Calculated properties

Cs2UO4 [I4/mmm, no. 139]; r²SCAN+rVV10; net spin moment 0.00 Bohr magnetons per atom
Mo6ZnP [Pm-3, no. 200]; r2SCAN; net spin moment 0.00 Bohr magnetons per atom